DFT results

triclinic CsBiCuF₆ (P1, triclinic) by r2SCAN => net magnetic moment 0.11 μB/atom
monoclinic Cu₂ZnTeO₆ (C2/c, monoclinic) by r2SCAN+U => net magnetic moment 0.00 μB/atom
monoclinic Sc₆Pd₂S (P2₁/c, monoclinic) by r2SCAN => net magnetic moment 0.17 μB/atom
MnPd2Cu (I4/mmm) by r2SCAN => net magnetic moment 0.00 μB/atom